Tl2VBr5 in Cmcm by r²SCAN+U+rVV10 => hole mass (along b) 1.5 m_e, hole mass (along c) 3.0 m_e, hole mass (along a) 3.1 m_e
Cs4Mn3SnCl12 in Im-3m, no. 229 by r²SCAN+U+rVV10 => magnetic moment 0.00 μB/atom
La2Zn3Al in Fmmm, no. 69 by DFT (r2SCAN) => electrons per atom (filled shells, La 5d) 2.6, band centre from the Fermi level (filled shells, La 5d) -1.75 eV, electrons per atom (filled shells, La 4f) 0.1, band centre from the Fermi level (filled shells, La 4f) -1.15 eV, electrons per atom (filled shells, Zn 3d) 9.9, band centre from the Fermi level (filled shells, Zn 3d) -7.19 eV
Cs3TlCd2Br8 in P-3m1, no. 164 by r²SCAN+rVV10 => field gradient Vzz (Tl) -6.35 ×10²¹ V/m², field gradient's asymmetry (Tl) 0.00, field gradient Vzz (Cd) -7.48 ×10²¹ V/m², field gradient's asymmetry (Cd) 0.00
RbYVBr6 in P-31c, no. 163 by r²SCAN+U+rVV10 => magnetisation 0.11 T
Sr3TeSe2 in P-3m1, no. 164 by r²SCAN+rVV10 => elastic constant (C11) 77.7 GPa, elastic constant (C12) 21.4 GPa, elastic constant (C13) 29.5 GPa, elastic constant (C33) 69.9 GPa, elastic constant (C44) 36.6 GPa, elastic constant (C14) 11.0 GPa
Ba2IrGa in R3m, no. 160 by r²SCAN+rVV10 => resistivity times mean free path along worst axis 53.3 ×10⁻¹⁶ Ω m², spin polarisation of current 0.0 %
LaMnInSe3 in P2_1/m, no. 11 by r²SCAN+rVV10 => mean Bader charge (La) 1.83 e, mean Bader charge (Mn) 1.07 e, mean Bader charge (In) 0.61 e, mean Bader charge (Se) -1.17 e
La2YSc in C2/m, no. 12 by DFT (r2SCAN) => elastic constant (C44) 29.7 GPa, elastic constant (C55) 27.1 GPa, elastic constant (C66) 18.6 GPa, elastic constant (C15) 2.7 GPa, elastic constant (C25) 10.1 GPa, elastic constant (C35) -13.0 GPa
CaZnCo2F8 in Cmmm, no. 65 by r²SCAN+U shifted to the HSE06 gap => onset of direct absorption at 1 per μm 6.58 eV, calculated onset above band gap 1.42 eV, onset of direct absorption at 10 per μm 7.12 eV, direct absorption at 589 nm 0.00 per μm, efficiency of an ideal solar cell 0.5 μm thick by direct absorption 0.0 %
Ni5Pt6Ge in Immm, no. 71 by DFT (r2SCAN) => states at Fermi level with spin-orbit coupling 0.93 per eV per atom
Fr2CrI4 in I4/mmm, no. 139 by r²SCAN+U+rVV10 => states at the Fermi level 0.11 per eV per atom
Mg2InPN4 in Pmn2_1, no. 31 by DFT (r2SCAN) => shear modulus 83.8 GPa, Young's modulus 213 GPa, Poisson ratio 0.27, density 4.37 g/cm³, hydrostatic bulk modulus 157 GPa, universal anisotropy index 0.06
La12ZrCo7 in R-3, no. 148 by DFT (r2SCAN) => field gradient Vzz (Zr) 8.10 ×10²¹ V/m², field gradient's asymmetry (Zr) 0.00, quadrupole coupling size (Zr) 34.5 MHz, highest NQR line (Zr) 10.3 MHz
TlZn4Sb3O12 in R3, no. 146 by r²SCAN + spin-orbit coupling => r2SCAN gap with the coupling 2.49 eV
Sc4SnSbN2 in P-6m2, no. 187 by DFT (r2SCAN) => mean Bader charge (Sc) 1.58 e, mean Bader charge (Sn) -1.14 e, mean Bader charge (Sb) -1.09 e, mean Bader charge (N) -2.05 e